Calculated properties

At the RPBE level, orthorhombic Mn₂FeNi₃ (Pmmm) (sheared by +2.25% between the [010] and [100] axes) shows a net magnetic moment of 1.95 μB/atom.